Simulation summary

1. Al(Me-amd)(C2H5)2 adsorbed on Al/Ru-terminated RuAl(110), Me-amd: N,N'-dimethylacetamidinate: detailed balance with unit sticking on rev-vdW-DF2 (remark: this method missed its lab check on binding energies) lg(k_des/s⁻¹) at T = 200 °C -3.0, lg(k_des/s⁻¹) at T = 300 °C 1.4, lg(k_des/s⁻¹) at T = 400 °C 4.4
2. Si-terminated HfSi(210) slab with SiF₃I adsorbed (bulk axes b < c < a): detailed balance with unit sticking on r²SCAN+rVV10//rev-vdW-DF2 (remark: the same calculation in rev-vdW-DF2 missed its lab check on binding energies) lg(k_des/s⁻¹) at T = 200 °C 8.8, lg(k_des/s⁻¹) at T = 300 °C 10.0, lg(k_des/s⁻¹) at T = 400 °C 10.8
3. acetylacetone (Hacac) adsorbed on the Ir(100) surface, Hacac: acetylacetone (enol): detailed balance with unit sticking on r²SCAN+rVV10//rev-vdW-DF2 (remark: the same calculation in rev-vdW-DF2 missed its lab check on binding energies) lg(k_des/s⁻¹) at T = 200 °C -8.9, lg(k_des/s⁻¹) at T = 300 °C -3.9, lg(k_des/s⁻¹) at T = 400 °C -0.3
4. CHCOH on η2-CuAl(001), Al/Cu termination, axes chosen so that b < c < a: detailed balance with unit sticking on RPBE//rev-vdW-DF2 (remark: the same calculation in rev-vdW-DF2 missed its lab check on binding energies) lg(k_des/s⁻¹) at T = 200 °C -3.6, lg(k_des/s⁻¹) at T = 300 °C 0.1, lg(k_des/s⁻¹) at T = 400 °C 2.7
5. adsorbed CH₂CHCHCH₂ on silicon-terminated MoSi₂(10-11) (hexagonal polymorph): detailed balance with unit sticking on rev-vdW-DF2 (remark: this method missed its lab check on binding energies) lg(k_des/s⁻¹) at T = 200 °C 2.4, lg(k_des/s⁻¹) at T = 300 °C 5.1, lg(k_des/s⁻¹) at T = 400 °C 7.0
6. AlH(CH₃)₂ adsorbed on Al/Cu-terminated θ-CuAl₂(101): detailed balance with unit sticking on rev-vdW-DF2 (remark: this method missed its lab check on binding energies) lg(k_des/s⁻¹) at T = 200 °C 3.1, lg(k_des/s⁻¹) at T = 300 °C 5.5, lg(k_des/s⁻¹) at T = 400 °C 7.1
7. CH3CH(CH3)CH3 adsorbed on Al-terminated Ni2Al3(10-11): detailed balance with unit sticking on optB88-vdW//rev-vdW-DF2 (remark: the same calculation in rev-vdW-DF2 missed its lab check on binding energies) lg(k_des/s⁻¹) at T = 200 °C 10.5, lg(k_des/s⁻¹) at T = 300 °C 11.2, lg(k_des/s⁻¹) at T = 400 °C 11.7
8. surface-bound CH₃OH on aluminum-terminated NiAl(100): detailed balance with unit sticking on rev-vdW-DF2 (remark: this method missed its lab check on binding energies) lg(k_des/s⁻¹) at T = 200 °C 5.8, lg(k_des/s⁻¹) at T = 300 °C 7.6, lg(k_des/s⁻¹) at T = 400 °C 8.8